Q: What does PBEsol give for the (010) surface of Rb2MgZn2Se4 (C2/m) (6.0 Å film)?
A: The specific surface energy is 0.52 J/m^2.